Q: What does TM give for Nb4WC2N3 (P-6m2)?
A: The near-Fermi-level density of states (DOS, window half-width ≈ 0.4 eV) is 0.333 states/eV per atom.

Q: What does r2SCAN+D3(BJ)-ATM give for a copper atom occupying a silver lattice site in tetragonal LaPd4Ag2 (I4/mmm) (substituted fraction x = 1/8)?
A: The near-Fermi-level density of states (DOS, window half-width ≈ 0.4 eV) is 0.368 states/eV per atom.

Q: What does r2SCAN+SOC give for neutral hydrogen in an interstitial position in trigonal Sc3Au2CuZn3 (P31m) (27-atom host supercell)?
A: The near-Fermi-level density of states (DOS, window half-width ≈ 0.4 eV) is 0.566 states/eV per atom.

Task: estimate the r2SCAN result for cubic NbFe3 (Pm-3m).
Answer: near-Fermi-level density of states (DOS, window half-width ≈ 0.4 eV) 0.846 states/eV per atom, spin polarization P close to the Fermi level -83.04 % and largest single-site spin moment (m_max) 1.971 Bohr magnetons

Task: estimate the LDA result for a neutral vacant palladium site (site 3 of 3) in monoclinic Pd3NiGe4 (Pm) (32-atom host supercell).
Answer: near-Fermi-level density of states (DOS, window half-width ≈ 0.4 eV) 0.321 states/eV per atom

Q: What does AM05 give for a molybdenum atom occupying a zirconium lattice site (14-fold site) in orthorhombic Zr3GeN (Cmcm) (substituted fraction x = 1/18)?
A: The near-Fermi-level density of states (DOS, window half-width ≈ 0.4 eV) is 0.469 states/eV per atom.

Task: estimate the r2SCAN+SOC result for a neutral vacant silver site in monoclinic Pd6Au2Ag (C2/m) (36-atom host supercell).
Answer: near-Fermi-level density of states (DOS, window half-width ≈ 0.4 eV) 1.206 states/eV per atom

Task: estimate the OFR2 result for rutile RuO2.
Answer: near-Fermi-level density of states (DOS, window half-width ≈ 0.4 eV) 0.661 states/eV per atom

Task: estimate the HSE03 result for a niobium atom occupying a tantalum lattice site in hexagonal TaMnGe (P-62m) (substituted fraction x = 1/9).
Answer: near-Fermi-level density of states (DOS, window half-width ≈ 0.4 eV) 0.394 states/eV per atom, spin polarization P close to the Fermi level 28.06 %, total magnetic moment per cell 28.44 Bohr magnetons and largest single-site spin moment (m_max) 3.563 Bohr magnetons

Q: What does rev-vdW-DF2 give for Pt2Pd5 (C2/m)?
A: The near-Fermi-level density of states (DOS, window half-width ≈ 0.4 eV) is 1.660 states/eV per atom.

Q: What does HISS+SOC give for a phosphorus atom occupying a silicon lattice site (site 5 of 7) in rhombohedral ordered Ge0.0625Si0.9375 (R3) (substituted fraction x = 1/30)?
A: The near-Fermi-level density of states (DOS, window half-width ≈ 0.4 eV) is 0.156 states/eV per atom.

Task: estimate the PBEsol result for a neutral Y-on-Mn antisite in YMn2Ge2 (I4/mmm) (25-atom cell).
Answer: near-Fermi-level density of states (DOS, window half-width ≈ 0.4 eV) 0.626 states/eV per atom, spin polarization P close to the Fermi level -11.00 %, total magnetic moment per cell 17.56 Bohr magnetons and largest single-site spin moment (m_max) 2.186 Bohr magnetons